Computed values

compound	space group	theory	remark	result
Mg3Hg5S5Te3	P3m1	DFT-r2SCAN	-	density 5.939 g cm⁻³; ⟨dNN⟩ 2.602 Å; cell length a 4.315 Å; c-axis lattice parameter 28.07 Å; average Hg-site bond length (4 nearest neighbors) 2.675 Å
AuBa2LiO4	#123	DFT-PBEsol	doubtful	direction-averaged optical dielectric constant 4.609; mean long-wavelength refractive index 2.147
SbTi3	#223	DFT-r2SCAN	without LO-TO splitting	highest Γ-point phonon frequency 316 cm⁻¹
YRu	P63/mmc	DFT (LDA)	-	near-Fermi-level density of states (DOS, window half-width ≈ 0.2 eV) 0.444 states/eV per atom; Fermi velocity averaged over the Fermi surface 6.277 10⁵ m/s